Computed values

At the DD-PBE0 on HSE06 geometries level, C on N's site next to a vacancy of O in Si2N2O in Cmc21 (charge +2, spin 1/2, about C1 symmetry, nucleus: Si with 1 O at 1.62 Å, 2 N at 1.71 to 1.75 Å and 1 C at 1.80 Å, 1.8 Å from the atom with the most spin) shows a Voronoi spin population of the atom of 0.016 electrons.
At the HSE06 hybrid DFT level, the Au–C complex (Au_Si–C_Si) in silicon (charge 0, spin 1/2, about Cs symmetry, nucleus: Au with 1 C at 2.23 Å and 3 Si at 2.47 to 2.52 Å, part of the defect, 2.52 Å from the atom with the most spin) shows a Voronoi spin population of the atom of 0.177 electrons, a site-projected net spin of s character (PAW sphere) of -0.003 electrons, a p-projected spin magnetization within the atom's PAW sphere of 0.068 electrons and a d-orbital spin population in the atom's PAW sphere of 0.053 electrons.
At the HSE06 hybrid DFT level, the C–C complex (C_Si–C_Si) in beta-silicon nitride in P63/m (charge -1, spin 1/2, about C1 symmetry, nucleus: Si with 4 N at 1.63 to 1.80 Å, 2.98 Å from the atom with the most spin) (remark: this charge is never the stable one) shows a Voronoi spin population of the atom of 0.013 electrons, a site-projected net spin of s character (PAW sphere) of 0.005 electrons, a p-projected spin magnetization within the atom's PAW sphere of 0.006 electrons and a d-orbital spin population in the atom's PAW sphere of 0.002 electrons.
According to PBEsol on HSE06 geometries, an In dopant on a Hf site in baddeleyite-type hafnium oxide (charge +1, spin 1, about C1 symmetry, nucleus: Hf with 7 O at 2.07 to 2.19 Å, 3.7 Å from the atom with the most spin) (remark: a lower, rearranged state exists) has a Voronoi spin population of the atom of -0.013 electrons.
At the DD-PBE0 on HSE06 geometries level, N at an interstitial site in 4H-silicon carbide (4H polytype, charge +2, spin 1/2, about Cs symmetry, nucleus: Si with 3 C at 1.83 to 1.86 Å and 1 N at 1.84 Å, 1.84 Å from the atom with the most spin, mean of 2 alike) shows a Voronoi spin population of the atom of 0.000 electrons.
At the DD-PBE0 on HSE06 geometries level, a vacancy of Si next to interstitial H in alpha-quartz SiO2 in P3221 (charge 0, spin 1/2, about C1 symmetry, nucleus: Si with 4 O at 1.60 to 1.61 Å, 4.09 Å from the atom with the most spin) shows a Voronoi spin population of the atom of 0.000 electrons.
At the DD-PBE0 on HSE06 geometries level, a Cu dopant on a Si site in zinc blende Si0.5Ge0.5 in F-43m (an ordered alloy, charge -2, spin 1/2, about Cs symmetry, nucleus: Ge with 4 Si at 2.40 to 2.41 Å, 3.99 Å from the atom with the most spin, mean of 2 alike) shows a Voronoi spin population of the atom of 0.025 electrons.
According to HSE06 hybrid DFT, interstitial P in zinc-blende InP in F-43m (charge +2, spin 1/2, about C3v symmetry, nucleus: In with 4 P at 2.54 to 2.63 Å, 3.42 Å from the atom with the most spin, mean of 3 alike) (remark: this charge is never the stable one) has a Voronoi spin population of the atom of 0.016 electrons, a site-projected net spin of s character (PAW sphere) of 0.003 electrons, a p-projected spin magnetization within the atom's PAW sphere of 0.008 electrons and a d-orbital spin population in the atom's PAW sphere of 0.004 electrons.